We ran r2SCAN+rVV10 on P4/mmm Sr2Nb5O9(001) on C2/m Ga2O3(100) (remark: this method failed a lab check: work of separation) and found that its separation work is 1.57 J m⁻². We ran r2SCAN+rVV10 on Pnma GeSe(001) on F-43m AlP(110) and found that its separation work is 0.72 J m⁻², its shortest interatomic distance across the interface is 2.42 Å and its interface dipole potential is -0.64 eV. When hexagonal Ru7B3(10-10) on an orthorhombic GeSe(100) substrate is calculated with r2SCAN+rVV10 (remark: this method failed a lab check: work of separation), the separation work is 2.64 J m⁻². When F-43m ZnSe(100) on I4mm Pb2ZrTiO6(110) [perovskite (100)] is calculated with r2SCAN+rVV10, the separation work is 1.10 J m⁻², the shortest interatomic distance across the interface is 1.93 Å and the interface dipole potential is 0.78 eV. When orthorhombic Ag2SO4(001) on a tetragonal LaOBr(001) substrate is calculated with r2SCAN+rVV10, the separation work is 0.44 J m⁻², the shortest interatomic distance across the interface is 2.65 Å and the interface dipole potential is 0.23 eV. When orthorhombic Pd2B(110) on a trigonal SrMg2N2(0001) substrate is calculated with r2SCAN+rVV10 (remark: this method failed a lab check: work of separation), the separation work is 1.72 J m⁻². We ran r2SCAN+rVV10 on rhombohedral RhF3(10-14) on a rhombohedral BaSnF6(01-12) substrate and found that its separation work is 1.63 J m⁻², its shortest interatomic distance across the interface is 2.00 Å and its interface dipole potential is 0.59 eV. We ran r2SCAN+rVV10 on Fd-3m Si(100) on Pna21 ZnGeN2(010) and found that its separation work is 2.88 J m⁻², its shortest interatomic distance across the interface is 1.78 Å and its interface dipole potential is 0.63 eV. When an In(101) coating on B-type pentoxide-structured Ta2O5(100) is calculated with r2SCAN+rVV10 (remark: this method failed a lab check: a work of adhesion's change between two substrates), the ideal work of separation (W_sep) is 0.51 J m⁻², the W_ad (capped at 2γ_metal) is 0.51 J m⁻² and the Young's contact angle is 90 deg. When hexagonal Ba4Ta2O9(10-10) on an orthorhombic LaLuO3(001) substrate is calculated with r2SCAN+rVV10, the separation work is 0.70 J m⁻², the shortest interatomic distance across the interface is 2.37 Å and the interface dipole potential is -0.73 eV. We ran r2SCAN+rVV10 on tetragonal Ga2Te5(101) on a cubic GaP(110) substrate and found that its separation work is 0.89 J m⁻², its shortest interatomic distance across the interface is 2.38 Å and its interface dipole potential is -0.15 eV. We ran r2SCAN+rVV10 on cubic CoGa(110) on a rhombohedral BaSiF6(11-20) substrate (remark: this method failed a lab check: work of separation) and found that its separation work is 0.35 J m⁻².